O vacancy in the vicinity of the a-In3GaZn2O8/a-HfO2 interface, d = 2.8 Å from interface 2 into a-In3GaZn2O8, first shell 3 In / 1 Zn / HISS (remark: one site in one model; the glass itself may hold the carrier; a lower structure may be missing; the same calculation in HSE06 missed its lab check) / (+2/0) charge transition level above the VBM of amorphous In3GaZn2O8: 2.80 eV